Computed values

crystal; case; functional; remark; interfacial O–W contact density (O in the film, W in the electrode) [per nm²]; closest O(film)···W(electrode) contact [Å]; average O–W contact length (O in the film, W in the electrode) [Å]; interfacial Zr–W contact density (Zr in the film, W in the electrode) [per nm²]; closest Zr(film)···W(electrode) contact [Å]; average Zr–W contact length (Zr in the film, W in the electrode) [Å]
shorted FeCAP made of (001)-oriented Pca21 Hf0.5Zr0.5O2 and W(110) electrodes; 8 cation planes thick, ordered alloy, bcc W strained to fit the film, abrupt single-domain model, polarization counted from cubic fluorite, with 1 O added for each outermost cation at its top interface, polarized toward the top interface, at the interface that the polarization points toward; r2SCAN+rVV10; not checked against measurements; 29.0; 2.03; 2.17; 16.4; 2.97; 3.45